Simulation summary

Compound & Space group & Functional & Result \\
\hline
MgPaUO6 (magnesium protactinium uranium oxide) & P-31c, No. 163 & r2SCAN & average QTAIM atomic volume of Mg 4.7 Å3; average QTAIM atomic volume of Pa 15.9 Å3; average QTAIM atomic volume of U 15.3 Å3; average QTAIM atomic volume of O 14.3 Å3 \\
La3Y3Al22 intermetallic & Cm, No. 8 & r2SCAN & average QTAIM atomic volume of La 22.4 Å3; average QTAIM atomic volume of Y 17.3 Å3; average QTAIM atomic volume of Al 20.2 Å3 \\
ScZrCu4Al2 intermetallic & P4/mmm, No. 123 & r2SCAN & average QTAIM atomic volume of Sc 10.4 Å3; average QTAIM atomic volume of Zr 13.7 Å3; average QTAIM atomic volume of Cu 17.6 Å3; average QTAIM atomic volume of Al 11.6 Å3 \\
PrPdPb intermetallic & P-62m, No. 189 & r2SCAN & average QTAIM atomic volume of Pr 21.6 Å3; average QTAIM atomic volume of Pd 24.1 Å3; average QTAIM atomic volume of Pb 27.6 Å3 \\
NbAs2 & C2/m & r2SCAN & average QTAIM atomic volume of Nb 13.7 Å3; average QTAIM atomic volume of As 20.5 Å3 \\
Mg2Ag4Ga intermetallic & P1, No. 1 & r2SCAN & average QTAIM atomic volume of Mg 6.8 Å3; average QTAIM atomic volume of Ag 23.1 Å3; average QTAIM atomic volume of Ga 18.6 Å3 \\
WMo3 intermetallic & Fm-3m, No. 225 & r2SCAN & average QTAIM atomic volume of W 17.0 Å3; average QTAIM atomic volume of Mo 15.3 Å3 \\
V2Ru3Pd3 intermetallic & Pmmm, No. 47 & r2SCAN & average QTAIM atomic volume of V 9.4 Å3; average QTAIM atomic volume of Ru 15.3 Å3; average QTAIM atomic volume of Pd 15.1 Å3 \\
Li4Fe3Sn2V3O16 & P1, No. 1 & r²SCAN+U & average QTAIM atomic volume of Li 3.0 Å3; average QTAIM atomic volume of Fe 7.6 Å3; average QTAIM atomic volume of Sn 10.2 Å3; average QTAIM atomic volume of V 7.2 Å3; average QTAIM atomic volume of O 13.5 Å3 \\
HfTa2Rh5 & Pbam & r2SCAN & average QTAIM atomic volume of Hf 12.1 Å3; average QTAIM atomic volume of Ta 13.3 Å3; average QTAIM atomic volume of Rh 17.2 Å3 \\
Cu2SnI4 (copper tin iodide) & C2/m, No. 12 & r²SCAN+rVV10 & average QTAIM atomic volume of Cu 16.6 Å3; average QTAIM atomic volume of Sn 24.9 Å3; average QTAIM atomic volume of I 43.8 Å3 \\
HfFeB4 (hafnium iron boride) & Cmmm, No. 65 & r2SCAN & average QTAIM atomic volume of Hf 11.2 Å3; average QTAIM atomic volume of Fe 9.1 Å3; average QTAIM atomic volume of B 7.9 Å3 \\
NiPt2Zn & Pmmm & r2SCAN & average QTAIM atomic volume of Ni 10.1 Å3; average QTAIM atomic volume of Pt 17.4 Å3; average QTAIM atomic volume of Zn 9.9 Å3 \\
LaPd2Sn2 & P21/m & r2SCAN & average QTAIM atomic volume of La 23.6 Å3; average QTAIM atomic volume of Pd 22.5 Å3; average QTAIM atomic volume of Sn 22.7 Å3 \\
Ba2ScGaTe5 & Cmc21 & r²SCAN+rVV10 & average QTAIM atomic volume of Ba 28.2 Å3; average QTAIM atomic volume of Sc 12.2 Å3; average QTAIM atomic volume of Ga 17.9 Å3; average QTAIM atomic volume of Te 44.3 Å3 \\
Sr3Zn4Ge2 (strontium zinc germanide) & C2/m, No. 12 & r2SCAN & average QTAIM atomic volume of Sr 20.2 Å3; average QTAIM atomic volume of Zn 24.0 Å3; average QTAIM atomic volume of Ge 32.4 Å3 \\